Simulation summary

Within DFT-HSE06, Pt2Ga2O7 [C2/m, #12] (temperature: 300) is found to have a κ_L,c (300 K, BTE, HSE06) of 15.23 W/m-K.